We ran TM on wurtzite BP in P63mc (+0.5% biaxial strain in the (10-10) plane) and found that its E_strain is 0.774 meV/atom and its mean in-plane normal stress in the tension-positive convention is 2.280 GPa.

We ran GFN1-xTB (tight binding) on rock-salt PbTe (+3.6% uniaxial strain along [111]) and found that its E_strain is 4.921 meV/atom and its uniaxial normal stress (compression negative) is 1.455 GPa.

When tetragonal Ga₃P₂As in I4̄m2 (-3% biaxial strain in the (001) plane, other dimensions held) is calculated with PBEsol, the E_strain is 24.61 meV/atom and the mean in-plane normal stress in the tension-positive convention is -6.327 GPa.

We ran r²SCAN on rhombohedral InSc₃Cd₂O₈ in R3̄m (-3.6% biaxial strain in the (0001) plane, other dimensions held) and found that its E_strain is 40.85 meV/atom and its mean in-plane normal stress in the tension-positive convention is -14.76 GPa.

We ran SCAN on HfPtSi in F-43m (-1% uniaxial strain along [001]) and found that its E_strain is 0.989 meV/atom and its uniaxial normal stress (compression negative) is -1.763 GPa.

We ran AM05 on wurtzite CdS in P6₃mc (+1% uniaxial strain along [0001]) and found that its E_strain is 0.455 meV/atom and its uniaxial normal stress (compression negative) is 0.692 GPa.

When orthorhombic In₂NaI₃ in Immm (-4.5% biaxial strain in the (010) plane) is calculated with MACE-MPA-0 (machine-learned potential), the E_strain is 24.10 meV/atom and the mean in-plane normal stress in the tension-positive convention is -2.362 GPa.

We ran PET-OMat-S (machine-learned potential) on tetragonal Hf₂Ge in I4/mcm (-3% biaxial strain in the (001) plane) and found that its E_strain is 29.42 meV/atom and its mean in-plane normal stress in the tension-positive convention is -7.881 GPa.

We ran r²SCAN on orthorhombic ordered Sc₀.₇₅In₀.₂₅N in Cmmm (+1.5% biaxial strain in the (001) plane) and found that its E_strain is 6.978 meV/atom and its mean in-plane normal stress in the tension-positive convention is 6.554 GPa.

We ran PBEsol on orthorhombic TaCu₃S₂Te₂ in Cmm2 (-3% uniaxial strain along [010]) and found that its E_strain is 4.182 meV/atom and its uniaxial normal stress (compression negative) is -1.979 GPa.

When hexagonal PdLaSi in P6̄m2 (-2.4% uniaxial strain along [1-100]) is calculated with PET-MAD-S 1.6 (machine-learned potential), the E_strain is 2.665 meV/atom and the uniaxial normal stress (compression negative) is -1.670 GPa.

When tetragonal AlGa₂NP₂ in I4̄m2 (-3.6% biaxial strain in the (001) plane) is calculated with PET-OMAD-S (machine-learned potential), the E_strain is 20.34 meV/atom and the mean in-plane normal stress in the tension-positive convention is -5.595 GPa.